First-principles data

r²SCAN predicts that AuAg2Cu2In7 in P2, monoclinic (external pressure of 4 GPa) has a maximum first-shell bond length around gold of 3.579 Å and a relative volume change of -4.832 %.
PBE gives PdAuSn8 in C222, orthorhombic a maximum first-shell bond length around gold of 2.932 Å.
PBEsol gives ordered Au2PbP1.5Sb0.5 in Cm, monoclinic (+1% axial strain in the [100] direction) a maximum first-shell bond length around gold of 2.917 Å and a mean lateral strain ε_lat of -0.315 %.
r²SCAN gives AuTe2I in Pmma, orthorhombic (+1% axial strain in the [001] direction) a maximum first-shell bond length around gold of 2.714 Å and a mean lateral strain ε_lat of -0.359 %.
PBE gives LiAuS in Fddd, orthorhombic (+1% (100) biaxial strain) a maximum first-shell bond length around gold of 2.334 Å and an ε_⊥ (normal to the (100) plane) of -1.035 %.
PBE+D3(BJ) predicts that AuBiCl4 in Cmmm, orthorhombic (external pressure of 1.5 GPa) has a maximum first-shell bond length around gold of 2.609 Å and a relative volume change of -5.059 %.
r²SCAN predicts that AuSn8Sb in C222 (-0.8% biaxial strain in the (001) plane) has a maximum first-shell bond length around gold of 2.932 Å and an ε_⊥ (normal to the (001) plane) of 0.998 %.
PBEsol predicts that AuAg2Sn in Pmm2, orthorhombic (+1.6% (010) biaxial strain) has a maximum first-shell bond length around gold of 3.114 Å and an ε_⊥ (normal to the (010) plane) of -1.734 %.